DFT results

With PBEsol, we obtain for Pb_Al in rhombohedral Ti5Al2C3 (R-3m, no. 166) (25% Pb doping) a density of states within about 0.4 eV of the Fermi level of 0.347 states/eV per atom.

With PBE, we obtain for neutral V_N (next to 3 Al and 3 Ga) in rhombohedral Sc2GaAlN4 (R3m, no. 160) (32 atoms/cell) a calculated gap between filled and empty levels of 0.000 eV.

Calculations on a 2D form of WSSe with PBE (remark: doubtful) yield an ionization potential of 5.09 eV.

Calculations on the (10-10) surface of PdAu (R-3m) (4.9 Å film) with EAM (force field) yield a surface energy of 1.32 J/m².

With LDA, we obtain for a 2D form of tetragonal AgCdSb3 (I4mm, no. 107) (1-layer-thick film) an energy of formation of 0.24 eV per atom.

With PBEsol, we obtain for Ge_Ga (site 2 of 3) in trigonal Ga6AsN5 (P31m, no. 157) (on 1 of 18 sublattice sites) (remark: doubtful: it includes the strain energy of another functional's geometry) a substitution energy of 1.99 eV.

With PBE0@PBE, we obtain for a (11-20)-oriented surface of rhombohedral NaBiF4 (R-3m, no. 166) (6.2 Å thick layer) a calculated smallest direct gap of 6.048 eV.

Calculations on tetragonal SnC3Si12 (I-4m2, no. 119) with LDA yield a volume of 16.3 Å³ per atom.

With PBEsol, we obtain for orthorhombic CeNi2GaP (Fmm2, no. 42) a density of states within about 0.4 eV of the Fermi level of 1.645 states/eV per atom.

With PBE, we obtain for zincblende Sn0.5Ge0.5 a volume of 30.2 Å³ per atom.

Calculations on a (101)-oriented surface of tetragonal RbFe2As2 (I4/mmm, no. 139) (7.2 Å thick layer) with MACE-MPA-0 (machine-learned potential) yield a surface energy of 0.70 J/m².

With revPBE, we obtain for the (010) surface of TiIrO4 (Cmmm) (9.7 Å film) a density of states within about 0.2 eV of the Fermi level of 0.477 states/eV per atom.